| Formula | System | Functional | Remark | IAO partial charge on O in the ground state [e] |
|---|---|---|---|---|
| nitrided 4H-SiC/SiO₂ stack with (0001) and (000-1) interfaces | O atom (bonded to 3 Si at 1.72 to 1.83 Å; 4.4 Å from the defect's centre; 3.5 Å into the amorphous SiO2 from the interface at the C face (000-1) of 4H-SiC) at an O vacancy (charge +2; 4.3 Å into the amorphous SiO2 from the interface at the C face (000-1) of 4H-SiC) in a stack | HSE06 | one small model of the interface; atoms move off their sites | -0.85 |
| layer of (001)-oriented m-HfO₂ with an amorphous SiO₂ underlayer | O atom (bonded to 4 Hf at 2.13 to 2.37 Å; 2.1 Å from the defect's centre; 5.2 Å into the monoclinic HfO2 from the interface) at an O vacancy (charge +2; 5.9 Å into the monoclinic HfO2 from the interface) in a stack | HSE06 | one small model of the interface | -0.84 |
| SiO₂ on (111) silicon (model 2) | O atom (bonded to 2 Si at 1.61 to 1.66 Å with an angle of 140°; 3.7 Å from the defect's centre; at the interface) at a Si dangling bond (backed by three Si, a centre of the Pb family) (charge -1; 1.2 Å into the Si from the interface) in a stack | HSE06 | one small model of the interface | -0.90 |
| a-Al₂O₃ on (2̄01)-oriented β-Ga₂O₃ | O atom (bonded to 3 Ga at 1.86 to 1.95 Å; 2.5 Å from the defect's centre; 6.0 Å into the β-Ga2O3 from the other interface) at an O vacancy (charge 0; 6.0 Å into the β-Ga2O3 from the interface) in a stack | HSE06 | one small model of the interface; the glass has partly ordered | -0.76 |
| orthorhombic Hf0.5Zr0.5O2(100) on amorphous SiO2 | O atom (bonded to 1 Al at 1.74 Å and 1 Zr at 1.89 Å with an angle of 126°; bonded to the added Al; 0.5 Å into the orthorhombic Hf0.5Zr0.5O2 from the interface) at an O vacancy with 2 Al in place of Hf and Zr beside it (charge -2; 1.0 Å into the orthorhombic Hf0.5Zr0.5O2 from the interface) in a stack | HSE06 | one small model of the interface; the alloy is an ordered stand-in | -0.80 |
| Si4O5N2 on Si(001) | O atom (bonded to 2 Si at 1.62 to 1.63 Å with an angle of 122°; 5.1 Å from the defect's centre; 4.5 Å into the amorphous Si4O5N2 from the other interface) at an O vacancy with added 2 F (charge 0; 1.5 Å into the amorphous Si4O5N2 from the interface) in a stack | HSE06 | one small model of the interface | -0.90 |
| a-Al₂O₃/a-SiO₂ stack | O atom (bonded to 2 Si at 1.61 to 1.62 Å with an angle of 133°; 5.0 Å from the defect's centre; 1.9 Å into the amorphous SiO2 from the interface) at an O vacancy (charge 0; 3.1 Å into the amorphous SiO2 from the interface) in a stack | HSE06 | one small model of the interface | -0.90 |
| Si(001)/SiO₂/HfO₂ stack | O atom (bonded to 3 Hf at 2.05 to 2.08 Å; 1.4 Å from the defect's centre; 2.6 Å into the amorphous HfO2 from the SiO2/HfO2 interface nearest the channel's upper face) at an O vacancy (charge 0; 1.6 Å into the amorphous HfO2 from the SiO2/HfO2 interface nearest the channel's upper face) in a stack | HSE06 | one small model of the interface; atoms move off their sites; the defect has rebonded away from its first site | -0.74 |
| a-HfO₂/a-InGaZn₄O₇ stack | O atom (bonded to 1 H at 0.98 Å, 1 Ga at 1.99 Å and 1 In at 2.20 Å; bonded to the added H; 5.3 Å into the amorphous InGaZn4O7 from the interface) at Al on Zn's site with added H (charge +2; 3.6 Å into the amorphous InGaZn4O7 from the interface) in a stack | HSE06 | one small model of the interface | -0.79 |
| a-Al₂O₃/a-In₃GaZn₂O₈ stack | O atom (bonded to 2 Al at 1.74 to 1.78 Å with an angle of 121°; 2.4 Å from the defect's centre; 0.4 Å into the amorphous In3GaZn2O8 from the interface) at C on O's site with added H (charge +5; 0.7 Å into the amorphous In3GaZn2O8 from the interface) in a stack | HSE06 | one small model of the interface; includes a wider rearrangement of the stack; an unsure alignment; atoms move off their sites | -0.93 |
| a-Al₂O₃/bixbyite In₂O₃(001) | O atom (bonded to 1 Fe at 2.07 Å and 3 In at 2.16 to 2.20 Å; bonded to the added Fe; 5.1 Å into the bixbyite In2O3 from the interface) at Fe on In's site with added H (charge +1; spin moment 5 μB; 3.8 Å into the bixbyite In2O3 from the interface) in a stack | HSE06 | one small model of the interface | -0.88 |
| a-SiO₂/a-InGaZnO₄ stack | O atom (bonded to 1 H at 1.01 Å, 2 In at 2.12 to 2.19 Å and 1 W at 2.37 Å; bonded to the added H and W; 6.0 Å into the amorphous InGaZnO4 from the other interface) at W on Ga's site with added H (charge +3; spin moment 1 μB; 6.8 Å into the amorphous InGaZnO4 from the interface) in a stack | HSE06 | one small model of the interface; includes a wider rearrangement of the stack; an unsure alignment | -0.79 |